Computed values

Q: What does LAK on r2SCAN geometries give for a Zn atom (bonded to 4 O; 3.83 Å from the defect) at an O vacancy (charge +2; the missing O was bonded to 4 Zn; nearest metals Zn at 2.3 Å, Zn at 2.4 Å, Zn at 2.6 Å, Zn at 3.3 Å and Zn at 3.4 Å) in amorphous gallium zinc oxide with an atomic Ga:Zn ratio of 1:5 (remark: such values missed their lab check; a learned potential made the glass)?
A: The ⁶⁷Zn quadrupolar coupling constant C_Q is -16.8 MHz.

Task: estimate the HSE06 on r2SCAN geometries result for a Zn atom (with a share of the trapped electrons; neighbours O at 1.85 and 2.10 Å; nearest metal Zn at 2.42 Å; 3.02 Å from the defect) at interstitial H (charge -1; as a hydroxyl; nearest metals Zn at 2.4 Å, Zn at 2.4 Å, In at 2.6 Å, Zn at 2.7 Å and In at 2.9 Å) in amorphous In-Zn oxide (In:Zn = 1:5) (remark: such values missed their lab check; a learned potential made the glass; it may ionize in a larger cell; metals trap two of the electrons, and in HSE06 such forms are almost never as stable as charge +1; the sign means little, as η is near 1).
Answer: ⁶⁷Zn quadrupolar coupling constant C_Q -43.9 MHz and asymmetry parameter η of the electric field gradient tensor 0.96

Task: estimate the HSE06 on r2SCAN geometries result for a Zn atom (bonded to 4 O; 3.28 Å from the defect) at an O vacancy holding one H (charge +1; as H on metal; the missing O was bonded to 1 Ga and 2 Zn; nearest metals Ga at 1.7 Å, Zn at 1.9 Å, Zn at 3.3 Å, Zn at 3.3 Å and Ga at 3.3 Å) in amorphous gallium zinc oxide with an atomic Ga:Zn ratio of 1:2 (remark: such values missed their lab check; a learned potential made the glass).
Answer: ⁶⁷Zn quadrupolar coupling constant C_Q 18.0 MHz

Task: estimate the DFT (r2SCAN) result for a Zn atom (bonded to 4 O; 3.71 Å from the defect) at an O vacancy (charge 0; the missing O was bonded to 2 Ga and 1 Zn; nearest metals Ga at 1.7 Å, Zn at 1.9 Å, Ga at 2.9 Å, Ga at 3.0 Å and Ga at 3.6 Å) in amorphous gallium zinc oxide with an atomic Ga:Zn ratio of 1:1 (remark: such values missed their lab check; a learned potential made the glass; includes a lasting rearrangement of the glass).
Answer: ⁶⁷Zn quadrupolar coupling constant C_Q 20.8 MHz and asymmetry parameter η of the electric field gradient tensor 0.65